According to r2SCAN+rVV10, a surface F atom (bonded to Hf; 0.5 Å below the adsorbate-free surface's top heavy atom) beside intact adsorbed SiHMe3 on fluorinated monoclinic HfO2(-111), with 18.3 F per nm² (coverage 0.76 per nm²) (remark: the surface is metastable, as it has a lower form; a bond of the surface opens) has a bond length F-Hf of 1.92 Å.